Computed values

Compound  Space group  Theory  Remark  ω_max(Γ) [cm^-1]
Ni3In2Bi  P6/mmm  PBEsol  without LO-TO splitting  235